Computed values

monoclinic Ag₂CO₃ (P2₁/m) ([001] axis strained by +2%, remaining dimensions unchanged) was studied in DFT-PBEsol (remark: doubtful: it relaxed to a cell whose proportions differ from the given one's by over 8%), where its hole effective mass (harmonic mean over directions) equals 1.099 m0, its energy difference ΔE with respect to the unstrained lattice equals 1.385 meV per atom and its σ (uniaxial, tension positive) equals 2.188 GPa.